## gallium nitride [R3m], +1.6% biaxial strain in the (0001) plane
r²SCAN results
lowest q = 0 optical phonon frequency ν_opt (minus sign if imaginary): 91.10 1/cm
direction-averaged optical dielectric constant: 5.605
direction-averaged n(0): 2.367
experimental value: unstrained GaN (hexagonal, P63mc): electronic permittivity = 5.35 (298 K); unstrained GaN (wurtzite, P63mc): refractive index = 2.4 (at 555 nm, 300 K)

## ZrSe2Br2 [C2/m], -1.2% biaxial strain in the (001) plane
MS-PBEl results
theoretical minimum direct energy gap: 1.512 eV